Computed values

crystal  space group  system  functional  remark  result
gas-phase dissociation InBr3(py)⁻ → InBr2(py) + Br⁻  -  py: pyridine  ωB97M-V//ωB97X-D3(BJ)  not checked against measurements  reaction energy for dissociation at 0 K 1.55 eV
polar orthorhombic (Pca21) ZrO2 with La on 3.12% of the cation sites, Al on 3.12% of the cation sites and compensating vacancies on 1.56% of the O sites  -  stress-free, one quasi-random Zr30LaAlO63 cell, uniform polarization reversal with the polar and spacer layers swapping roles  r²SCAN+rVV10  not checked against measurements  energy difference between the reversed and initial states at fixed dopant positions 17.3 meV per formula unit; spontaneous polarization Ps (half the switched charge along c) 47.5 μC cm⁻²
complex formation step C6H5N3 + [Cr(H2O)6]³⁺ ⇌ [Cr(C6H5N3)(H2O)5]³⁺ + H2O in aqueous medium  -  ligand, in any protonation state: benzotriazole  PBE0-D3(BJ)/SMD//B3LYP-D4 with no outer waters  the same calculation in ωB97M-V/SMD missed its lab check; the method's mean absolute error on like measurements is 8.8 log units  log K for binding at 25 °C 2.2
isolated Pd⁰–Ba⁰ atom pair  -  lowest-lying state found, central collision (b = 0), energy in the centre-of-mass frame  scalar-relativistic PBE0  not checked against measurements  closest-approach distance at 1 eV 1.900 Å; closest-approach distance at 3 eV 1.822 Å; closest-approach distance at 10 eV 1.663 Å; closest-approach distance at 30 eV 1.462 Å; closest-approach distance at 100 eV 1.210 Å; closest-approach distance at 300 eV 0.979 Å
gas-phase reaction CoCp(C2H4)(CO) → CoCp(C2H4) + CO  -  -  ωB97M-V//PBE0-D3(BJ)  this method missed its lab check; unsure, as CCSD(T) disagrees  bond dissociation enthalpy (BDE) at 298 K 86.5 kJ/mol; ΔGr at 298 K and 1 bar 34 kJ/mol; ΔGr at 500 K and 1 bar -1 kJ/mol; ΔGr at 700 K and 1 bar -36 kJ/mol
clean Ru(0001)  -  reaction C4H10O3P* + H2O → BuPO3H2 + OH* at a full inhibitor layer of butylphosphonic acid (bound by BuPO3H2 → PC4H10O3* + ½ H2; 5.7 per nm²), A = 1.57 nm² per cell  rev-vdW-DF2//r²SCAN+rVV10  r2SCAN+rVV10 missed its lab check on layers' densities and losses; a higher saddle may lie on the way; a lower path may exist; includes a rearrangement of the surface  Ea from the adsorbed state 1.80 eV
V_O at the 180° domain wall parallel to (010) in the polar orthorhombic Pca2₁ phase of HfO2  -  tetragonal motif maintained across the boundary, polar layers not offset, defect with charge 0 at (0.25, 0.25, 0.25) in the paraelectric parent cell, O site in 4-fold coordination, 53 Å² of boundary per defect, boundary motion via O ions shifting inside their own cation tetrahedra  HSE06 on r²SCAN+rVV10 geometries  not checked against measurements  barrier to the wall stepping through the defect in the more favorable direction 0.221 eV; migration barrier for the domain-wall step through the defect, harder direction 0.296 eV; overall migration barrier of the domain wall past the defect in the easier direction 0.306 eV; overall activation energy for the domain wall to cross the defect, harder direction 0.308 eV; total barrier to moving the same area of domain wall with no defect present 0.254 eV
amorphous In-Ga-Zn oxide (In:Ga:Zn = 3:1:1)  -  O atom (bonded to 3 In at 2.06 to 2.17 Å), defect-free, quenched sample 1  HSE06 on r²SCAN geometries  such values missed their lab check; a learned potential made the glass  electric quadrupole coupling constant C_Q of the O-17 nucleus 6.55 MHz
amorphous indium gallium oxide (In:Ga = 1:2 in atomic ratio) with interstitial oxygen  -  at a site where it rests at charge 0 as a peroxide ion, with O bonded to Ga at 1.95 Å, In at 2.31 Å, In at 2.54 Å, and O bonded to In at 2.19 Å, In at 2.22 Å, In at 2.49 Å, Fermi level at the conduction band minimum, against ½O2  HISS  a learned potential made the glass; not checked against measurements, and a related check on crystals missed; a single hole may be bound too weakly; one site in one model  ΔEf (charge -1) -0.81 eV
SiO2 layer on the 4H-SiC(1-100) surface  -  C atom (bonded to 1 O at 1.47 Å and 3 Si at 1.87 to 1.90 Å; 1.1 Å into the 4H-SiC from the interface) in a stack  hybrid DFT (HSE06)  one small model of the interface  IAO partial charge on C in the ground state -0.58 e
α-quartz silicon(IV) oxide  -  Be-on-Si substitution, charge -1, spin 1/2, about C1 symmetry, nucleus: Si with 4 O at 1.61 to 1.62 Å, 1.61 Å from the atom with the most spin  DD-PBE0 on HSE06 geometries  -  Voronoi spin population of the atom 0.000 electrons
wurtzite-type AlN with indium substituted on 8.33% of the cation sites  -  (0001) thin film under +3% biaxial strain, one quasirandom Al44In4N48 supercell  r²SCAN+rVV10  -  Bader charge of Al (average) 2.49 e; Bader charge of In (average) 1.56 e; Bader charge of N (average) -2.42 e
CH3C(CH3)(O)NC(CH3)N* → CH3C(CH3)O* + CH3C(N)N* on Cu(111)  -  -  optB88-vdW//rev-vdW-DF2  not checked against measurements  reaction energy with each species adsorbed separately 1.00 eV
amorphous MgAl2O4 network  -  reaction Al-O + H2O → Al-OH + H-O of one molecule with one Al-O bond, for cleavage of one 1.83 Å bond selected for a low transition-state energy, where the attacked Al has 4 O neighbors and the departing O has 3 Al neighbors, with angles of 112° and 131° to the bond at that O  r²SCAN+rVV10  barely checked against measurements; a learned potential made the glass; other bonds change too; probably about 0.2 eV too low, to judge by coupled cluster on molecules; the search is unsure in glasses with a metal  barrier height from the molecule's lowest-energy configuration adjacent to the bond 0.10 eV
gas-phase dissociative electron attachment e⁻ + i-C3F7I → CF3CFI⁻ + CF3  -  parent molecule: heptafluoro-2-iodopropane  r²SCAN-D4//ωB97X-D3(BJ)  not checked against measurements  thermochemical reaction threshold ΔE(0 K) 1.29 eV
ZnF2(110) surface with one added formula unit of ZnF2  -  reaction Zn* + 2 F* + HCl(g) → ZnFCl(g) + HF(g) at the added Zn atom (originally bonded to 5 F), surface area of 1.65 nm² per cell  RPBE//r²SCAN+rVV10  r2SCAN+rVV10 missed its lab check on which materials etch  energy of the overall reaction per atom removed 0.10 eV
amorphous phase of In-Ga-Zn-O with 3:1:2 cation stoichiometry  -  O atom (bonded to 2 In and 2 Zn; 3.37 Å from the defect) at interstitial H (charge -1; as a hydroxyl; nearest metals Zn at 2.4 Å, Zn at 2.4 Å, Zn at 2.6 Å, In at 2.6 Å and In at 2.7 Å)  DFT (r2SCAN)  such values missed their lab check; a learned potential made the glass; it may ionize in a larger cell; metals trap two of the electrons, and in HSE06 such forms are almost never as stable as charge +1  electric quadrupole coupling constant C_Q of the O-17 nucleus 3.07 MHz; asymmetry ηQ of the quadrupole coupling tensor 0.82
bare TiN(100) slab  -  reaction Mo(PhEt)2 → Mo(PhEt)* + PhEt* (Mo(PhEt)2 = bis(ethylbenzene)molybdenum) at a full inhibitor layer of butylphosphonic acid (bound by BuPO3H2 → PC4H10O3* + ½ H2; 5.6 per nm²), A = 1.78 nm² per cell  r²SCAN+rVV10  not checked against measurements; a surface atom is drawn up, over an unknown barrier; from a constrained structure, not a true saddle; its electronic state is in doubt; the inhibitors move aside, over an unknown barrier  energy of the transition state with respect to the separated reactants 10.49 eV; Ea from the adsorbed state 11.00 eV; increase in TS energy caused by the inhibitor, relative to the uninhibited surface, each at its best site 10.51 eV
clean Mo(110)  -  reaction MoCl5 → MoCl5* (between the inhibitors) at a full inhibitor layer of 1-octanethiol (bound by OctSH → C8H17S* + ½ H2; 5.9 per nm²), less one molecule per cell,, A = 1.54 nm² per cell  r²SCAN+rVV10  not checked against measurements; the adsorbed precursor is ionized, so this holds only at about one per cell; the inhibitors move aside, over an unknown barrier; the reference layer relaxed to a lower form; the top may be a constrained point on the way into the layer  Ea from the adsorbed state 1.02 eV
[Sn(OH)4(H2O)2] in aqueous solution  -  octahedral, S = 0  B3LYP-D4/C-PCM with 12 explicit outer waters  -  average Sn–O(hydroxide) bond length 2.057 Å; average Sn–OH₂ bond length 2.183 Å; average hydrogen-bond number ⟨NHB⟩ (donor: solute, acceptor: outer waters) 7.3; average hydrogen-bond number ⟨NHB⟩ (donor: outer waters, acceptor: solute) 7.7
AlMe2Cl adsorbed on GaN(0001), with three F for every four top Ga atoms  -  undissociated, 0.95 molecules/nm²  r²SCAN+rVV10  not checked against measurements; the slab has an unscreened polarization field; at best metastable, as a reacted form is lower in r2SCAN+rVV10; a bond of the surface opens  adsorption energy relative to ½ [AlMe2Cl]2 -2.55 eV
S at the 52.2° Σ75 (3 -4 0)/(2 -11 10) asymmetric GB in bcc W  -  lowest-energy structure located, 2.66 solutes per nm²  DFT (r2SCAN)  not checked against measurements  mean E_seg per solute from the lowest-energy site in bulk W, negative if bound -3.60 eV
Pt/o-Hf0.5Zr0.5O2/Pt stack in short circuit ((001)-oriented Pca2_1 film, (111)-oriented metal)  -  8 cation planes thick, ordered alloy, fcc Pt strained to fit the film, abrupt single-domain model, polarization counted from cubic fluorite, polarized from bottom to top, with one O moved from the film's outermost layer into the electrode at the top interface, one per 53 Å², neutral cell  PBEsol on r²SCAN+rVV10 geometries  not checked against measurements; the electrode is strained by up to 5.7%; an unfinished lab check has two electrodes in the wrong order  energy change on moving that oxygen atom into the electrode 3.73 eV
hexagonal La2O3  P-3m1  N on O's site, charge 0, spin 1/2, on the O site with 6 La at a mean 2.73 Å, about D3d symmetry, nucleus: O with 4 La at 2.35 to 2.44 Å, 5.05 Å from the atom with the most spin, mean of 6 alike  PBEsol on HSE06 geometries  -  ¹⁷O Fermi contact term -1.18 MHz; ¹⁷O anisotropic hfi parameter (A∥ − a)/2 -1.37 MHz; e²qQ/h for ¹⁷O -0.50 MHz; Voronoi spin population of the atom 0.008 electrons
gas-phase reaction Si2H6 → SiH2 + SiH4  -  -  ωB97M-V  this method missed its lab check; the saddle lies below the separated products  enthalpy of activation at 298 K (one step) 174.4 kJ/mol; Δ‡G (one step, 298 K, 1 bar) 171 kJ/mol; Δ‡G (one step, 500 K, 1 bar) 169 kJ/mol; Δ‡G (one step, 700 K, 1 bar) 168 kJ/mol; Δ‡S (one step, 298 K, 1 bar) 12 J/(mol K)
the reaction CHNH* → CH* + NH* on Si-terminated Mo5Si3(110)  -  -  rev-vdW-DF2  -  carbon-nitrogen distance in the activated complex (bond being broken) 1.74 Å; ν‡ (magnitude of the imaginary frequency, fixed slab) 493 cm^-1; net adsorbate charge at the transition state from Bader analysis -1.50 e; ZPE correction to the forward barrier -0.11 eV
one N atom filling a single Ti vacancy 1.8 Å beneath the Si-terminated (111) facet of TiSi2 (C54)  -  N relaxes to an off-site position, axes chosen so that a < b < c  BEEF-vdW on rescaled rev-vdW-DF2 geometries  the same calculation in rev-vdW-DF2 missed its lab check on pure metals; the clean surface is partly reconstructed; metastable, as the impurity lies over 1 eV lower away from the site  substitutional impurity formation energy (μ_N set by gaseous NH3 minus 3/2 H2, μ_Ti by bulk solid Ti) 4.45 eV; energy of segregation from the corresponding site 4.7 Å deep to this site (negative if favorable) -0.11 eV
[Si(C2O4)2(H2O)2] in aqueous solution  -  octahedral, singlet, ligand bound by 4 carboxyl O; ligand, in any protonation state: oxalate  ωB97M-V/SMD//B3LYP-D4 with no outer waters  -  WBI_min(Si–O_carboxyl) 0.52; largest Wiberg index of the Si–O bonds to carboxyl donor atoms 0.54; lowest Si–OH2 Wiberg bond index 0.42; maximum Si–OH₂ Wiberg bond index 0.43
amorphous Si3N4 with surface densities of 4.3 NH2 and 4.3 NH per nm²  -  reaction N-[C2H6ClSi]* + HfCl4 → N-HfCl3* + [C2H6ClSi]Cl at a full inhibitor layer of dichlorodimethylsilane (bound by SiMe2Cl2 + H* → SiC2H6Cl* + HCl; 2.6 per nm²), A = 1.16 nm² per cell  optB88-vdW//r²SCAN+rVV10  not checked against measurements; a higher saddle may lie on the way; its edge-sharing tetrahedra may be unusually reactive; one patch of a glass that a learned potential made; the slab has a lower form  energy of the transition state with respect to the separated reactants 2.45 eV; Ea from the adsorbed state 3.18 eV
diamond(111) with one C–H bond at each surface C atom  -  band of the C-H stretch of CH bonded to three C (one mode per cell) at the reacting site before the step C-H* + HfCl4 → C-HfCl3* + HCl, in-plane cell area of 0.9 nm²  rev-vdW-DF2  -  mean length of the bonds involved in the stretch 1.115 Å
amorphous phase of In-Ga-Zn-O with 2:1:1 cation stoichiometry  -  O atom (bonded to 3 In and 1 Zn; 3.87 Å from the defect) at an O vacancy (charge 0; the missing O was bonded to 2 In, 1 Ga and 1 Zn; nearest metals Zn at 1.4 Å, In at 2.3 Å, In at 2.4 Å, Ga at 2.4 Å and Zn at 3.5 Å)  DFT (r2SCAN)  such values missed their lab check; a learned potential made the glass; it may ionize in a larger cell  electric quadrupole coupling constant C_Q of the O-17 nucleus 2.31 MHz; asymmetry ηQ of the quadrupole coupling tensor 0.71
Ga-As bond breaking by OH⁻(aq) in GaAs modeled as a Ga(OH)2(H2O)-AsH2 cluster  -  6 more waters included explicitly, 1 mol dm⁻³ etchant, proceeds by hydrolysis  LC-ωPBE-D3(BJ)/SMD//B3LYP-D4  this method missed its lab check; the change with temperature is unreliable; rough, as its top isn't a saddle; the metal has fewer neighbors than in many solids, so may react far more easily than its film; the metal may hold too few waters; ωB97M-V's barriers on metals are below measured ones  per-bond log10 TST rate (rate in s⁻¹) for 1 M etchant at T = 80 °C 1.9